First-principles data

| Crystal | Space group | Case | Functional | Result |
|---|---|---|---|---|
| LaGa2Ge2 | R-3m | no spin | r2SCAN | density 6.07 g/cm^3; energy of cohesion 3.97 eV per atom; N(E_F) 0.219 per eV per atom |
| BeN₄Si₂Sr | P6̄2c, No. 190 | - | evGW0 from r2SCAN | lowest direct quasiparticle bandgap at the evGW₀ level 4.91 eV |
| BaSb₂V₂ | I4/mmm, No. 139 | - | r2SCAN+rVV10 | atomic volume 27.5 Å³/atom |
| Sb₂Sr₂Zn | Ibam, No. 72 | - | PBE | density 4.96 g/cm^3; signed distance to the hull of all other phases (positive above) -51 meV per atom; energy of cohesion 2.79 eV per atom; N(E_F) 0.031 per eV per atom |
| AgRhSe2 | R3m | - | HSE06 | calculated bandgap 0.98 eV |
| Ba₃F₄Mn₂Sb₂ | I4/mmm, No. 139 | - | PBE | formation enthalpy -2.32 eV per atom |
| AlEu₂F₇ | C2/m, No. 12 | - | PBE | calculated smallest valence-to-conduction band separation at the same k-point 0.33 eV |
| FeV2Se4 | Cmmm | - | r2SCAN | magnetic moment 0.00 μB/atom |
| LiMo₃Se₃ | P3̄, No. 147 | - | r2SCAN | magnetic moment 0.00 μB/atom |
| F₆FeMnNi | Cm, No. 8 | - | r2SCAN+U | highest magnetic moment on any atom 4.26 Bohr magnetons; saturation magnetisation μ_0M_s 0.73 T; min(E_non-FM) − E_FM -14.3 meV per magnetic atom |
| K2UTe3 | C2/m | - | PBE | formation enthalpy -0.95 eV per atom |
| Cs₂FeLiO₄ | I4̄, No. 82 | - | r2SCAN+U | density 4.55 g/cm^3 |